{"compound": "CoPdPt", "space_group": "P3m1, No. 156", "method": "r²SCAN", "volume [Å³ per atom]": 14.0}
{"compound": "FePd₃V₂", "space_group": "P4/mmm, No. 123", "method": "r²SCAN", "volume [Å³ per atom]": 14.0}
{"compound": "MoN₂ (molybdenum dinitride)", "space_group": "P6₃/mmc, No. 194", "system": "(0001) face", "method": "r²SCAN+rVV10", "surface energy [J/m²]": 2.49}
{"compound": "Hf₃Sb₂Y", "space_group": "P4/nmm, No. 129", "method": "r²SCAN", "magnetic moment [μB per atom]": 0.00}
{"compound": "Hf₄N₄Ti", "space_group": "I4/m, No. 87", "method": "r²SCAN", "volume [Å³ per atom]": 12.4}
{"compound": "CsOsS₂Sc₂", "space_group": "P3̄m1, No. 164", "method": "r²SCAN", "formation energy [eV per atom]": -1.06}
{"compound": "B₂Cs₂Ga₂O₇", "space_group": "P321, No. 150", "method": "r²SCAN", "density [g/cm³]": 4.19, "energy above competing phases [meV/atom]": 18, "cohesive energy [eV/atom]": 5.34}
{"compound": "ZnBe2S3", "space_group": "Cc", "system": "(33-1) surface", "method": "r²SCAN", "surface energy [J/m²]": 0.63}
{"compound": "ordered In₀.₇₅Al₀.₂₅P", "space_group": "P4̄3m, No. 215", "method": "r²SCAN+rVV10", "elongation of the equilibrium shape": 1, "flatness of the equilibrium shape": 1, "share of the equilibrium shape on its main form of face [%]": 97, "mean surface energy of the equilibrium shape [J/m²]": 0.92, "formation energy of a 5 nm particle [eV per atom]": -0.256, "sphericity of the equilibrium shape": 0.91}
{"compound": "Ag2ZnSiS4", "space_group": "Pc", "system": "(101) surface", "method": "r²SCAN", "surface energy [J/m²]": 0.45}
{"compound": "RbTh2P3", "space_group": "P63/mmc", "method": "HSEsol", "magnetic moment [μB per atom]": 0.00}
{"compound": "CdF₇PmSr", "space_group": "P1̄, No. 2", "system": "(011̄0) face", "method": "r²SCAN+rVV10", "surface energy [J/m²]": 0.79}